Compound & System & Functional & Remark & Result \\
\hline
bulk SnO2 (P42/mnm) in which Se substitutes for 4.17 mol% of the Sn (dopant density 1.1×10²¹ cm⁻³) & periodic neutral impurities, r2SCAN lattice of the undoped host, spin-orbit coupling neglected & TASK on r2SCAN geometries & not checked against measurements & theoretical mean energy of the impurity band in the gap (above the valence band edge) 0.73 eV; theoretical bottom of the impurity band in the gap (above the valence band edge) 0.54 eV; theoretical top of the impurity band in the gap (above the valence band edge) 0.79 eV; filling of the impurity band in the gap 100 %; share on Se of the impurity band in the gap 19 %; share on Se's neighbors of the impurity band in the gap 59 % \\
P63mc GaN containing 1.2×10²¹ cm⁻³ of F_N substitutional defects (2.78% of N sites) & neutral dopants repeated periodically, r2SCAN lattice constants of the undoped host, site symmetry m (Cs), SOC neglected & HSE06 on r2SCAN geometries & not checked against measurements; another form is close in energy, and other methods may prefer it & theoretical mean energy of the impurity band in the gap (above the valence band edge) 1.55 eV; theoretical bottom of the impurity band in the gap (above the valence band edge) 1.18 eV; theoretical top of the impurity band in the gap (above the valence band edge) 1.64 eV; filling of the impurity band in the gap 100 %; share on F of the impurity band in the gap 9 %; share on F's neighbors of the impurity band in the gap 41 % \\
2H polytype of MoTe2 (P63/mmc) with oxygen replacing 6.25% of the tellurium (1.6×10²¹ dopant atoms per cm³) & bulk layered host at its undoped r2SCAN+rVV10 lattice constants, regularly spaced neutral dopants, without spin-orbit effects & HSE06 on r2SCAN+rVV10 geometries & not checked against measurements & theoretical mean energy of the impurity band in the gap (above the valence band edge) 0.92 eV; theoretical bottom of the impurity band in the gap (above the valence band edge) 0.50 eV; theoretical top of the impurity band in the gap (above the valence band edge) 1.05 eV; filling of the impurity band in the gap 0.0 %; share on O of the impurity band in the gap 0.0 %; share on O's neighbors of the impurity band in the gap 78 % \\
cubic In2O3 (space group Ia-3) in which Bi replaces 1.56% of the In atoms (4.8×10²⁰ cm⁻³) & uncharged dopants in a regular array, each next to 6 oxygen atoms, r2SCAN lattice as before doping, point symmetry -3 at the dopant, SOC ignored & LAK on r2SCAN geometries & not checked against measurements; another form is close in energy, and other methods may prefer it & theoretical mean energy of the impurity band in the gap (above the valence band edge) 1.01 eV; theoretical bottom of the impurity band in the gap (above the valence band edge) 0.91 eV; theoretical top of the impurity band in the gap (above the valence band edge) 1.03 eV; filling of the impurity band in the gap 100 %; share on Bi of the impurity band in the gap 24 %; share on Bi's neighbors of the impurity band in the gap 59 % \\